Simulation summary

Calculations on MoPt3Cu2(101) surface (space group P4/mmm) (film 10.7 angstroms in thickness) with HSE (remark: doubtful: it includes the strain energy of another functional's geometry) yield a surface energy of 2.12 J/m2. Calculations on the (100) surface of ZrMnPt2 (space group I-4m2) (7.8 Å film) with PET-OMat-S (machine-learned potential) yield a surface energy of 1.94 J/m2.